## substrate-free Hf$_{0.5}$Zr$_{0.5}$O$_{2}$ film 6 cation layers thick, cut parallel to the (111) plane of the monoclinic P21/c crystal, plane-by-plane Hf–Zr alternation, no passivation, Sr_Hf ×1 and V_O ×1 per 49 Å², dopants in the second cation plane
one-shot HSE06 on r2SCAN+rVV10 orbitals and geometries results
remark: not checked against measurements
solution energy (taking up rock-salt SrO and giving off monoclinic HfO2): -0.047 eV per Sr

## free-standing (101) slab of tetragonal (P42/nmc) ZrO$_{2}$ with 6 cation layers, indexed on a 3.6 × 3.6 × 5.2 Å cell, with 2 H2O taken up on each face, doped with 1 Sr for Zr and 1 O vacancy per 45 Å² cell, dopants in the outermost cation layer
one-shot HSE06 on r2SCAN+rVV10 orbitals and geometries results
remark: not checked against measurements
solution energy (taking up rock-salt SrO and giving off monoclinic ZrO2): -1.443 eV per Sr